formula; functional; remark; ionization energy of occupied level 10, counted from the highest, degenerate levels grouped [eV]; ionization energy of occupied level 11, counted from the highest, degenerate levels grouped [eV]; ionization energy of occupied level 12, counted from the highest, degenerate levels grouped [eV]
gaseous pyrrole; G0W0@ωB97X-D3(BJ)//ωB97X-D3(BJ); not checked against measurements; 23.0; 24.4; 29.9